First-principles data

When Zr5Bi in Cmmm, #65 is calculated with r²SCAN, the density is 7.89 g/cc, the energy relative to the most stable decomposition products is 54 meV/atom, the cohesive energy of the solid is 5.28 eV atom⁻¹ and the electronic DOS g(EF) is 0.99 per eV per atom.
We ran r²SCAN on TaAu4 in I4/mmm, #139 and found that its density is 18.42 g/cc, its energy relative to the most stable decomposition products is -4 meV/atom, its cohesive energy of the solid is 4.39 eV atom⁻¹ and its electronic DOS g(EF) is 0.40 per eV per atom.
When Nb4GaGeC2 in P-6m2, #187 is calculated with r²SCAN, the density is 7.75 g/cc, the energy relative to the most stable decomposition products is 16 meV/atom, the cohesive energy of the solid is 6.55 eV atom⁻¹ and the electronic DOS g(EF) is 0.34 per eV per atom.
When CaPdAl3 in I4mm, #107 is calculated with r²SCAN, the density is 3.85 g/cc, the energy relative to the most stable decomposition products is 64 meV/atom, the cohesive energy of the solid is 3.98 eV atom⁻¹ and the electronic DOS g(EF) is 0.39 per eV per atom.
When Si2S in Cmcm, #63 is calculated with optB86b-vdW, the density is 2.29 g/cc, the energy relative to the most stable decomposition products is 90 meV/atom and the electronic DOS g(EF) is 0.01 per eV per atom.
When InSb3S6 in R3m, #160 is calculated with r2SCAN+rVV10, the density is 4.68 g/cc, the energy relative to the most stable decomposition products is 66 meV/atom and the cohesive energy of the solid is 3.32 eV atom⁻¹.
When MgGa2SiN4 in Pmn21, #31 is calculated with r2SCAN+rVV10, the density is 4.71 g/cc, the energy relative to the most stable decomposition products is 6 meV/atom and the cohesive energy of the solid is 5.03 eV atom⁻¹.
We ran r²SCAN on VCoAs in Pnma, #62 and found that its density is 7.95 g/cc, its energy relative to the most stable decomposition products is -1 meV/atom and its cohesive energy of the solid is 4.53 eV atom⁻¹.
When Pt2Te in Fm-3m, #225 is calculated with r2SCAN+rVV10, the density is 14.34 g/cc, the energy relative to the most stable decomposition products is 410 meV/atom, the cohesive energy of the solid is 4.75 eV atom⁻¹ and the electronic DOS g(EF) is 0.64 per eV per atom.
We ran r²SCAN on Cu6ZnFe2Sn3S12 in I-4, #82 and found that its density is 4.55 g/cc, its energy relative to the most stable decomposition products is 20 meV/atom and its cohesive energy of the solid is 3.80 eV atom⁻¹.
When InGa4 in Imma is calculated with r²SCAN, the density is 6.55 g/cc, the energy relative to the most stable decomposition products is 141 meV/atom, the cohesive energy of the solid is 2.61 eV atom⁻¹ and the electronic DOS g(EF) is 0.43 per eV per atom.
We ran r²SCAN on PdCu5Al2 in P-4m2, #115 and found that its density is 7.93 g/cc, its energy relative to the most stable decomposition products is 38 meV/atom, its cohesive energy of the solid is 4.14 eV atom⁻¹ and its electronic DOS g(EF) is 0.31 per eV per atom.
We ran r²SCAN on NaGd4S5 in Immm, #71 and found that its density is 6.12 g/cc, its energy relative to the most stable decomposition products is -4 meV/atom, its cohesive energy of the solid is 5.40 eV atom⁻¹ and its electronic DOS g(EF) is 0.29 per eV per atom.
When ZrCu2Zn in Fm-3m is calculated with r²SCAN, the density is 8.06 g/cc, the energy relative to the most stable decomposition products is -3 meV/atom, the cohesive energy of the solid is 3.99 eV atom⁻¹ and the electronic DOS g(EF) is 0.31 per eV per atom.
When AgInSeS in I212121, #24 is calculated with r2SCAN+rVV10, the density is 5.37 g/cc, the energy relative to the most stable decomposition products is 5 meV/atom and the cohesive energy of the solid is 3.41 eV atom⁻¹.
When SrZnOSe in P63mc, #186 is calculated with r²SCAN, the density is 4.98 g/cc, the energy relative to the most stable decomposition products is -3 meV/atom and the cohesive energy of the solid is 4.16 eV atom⁻¹.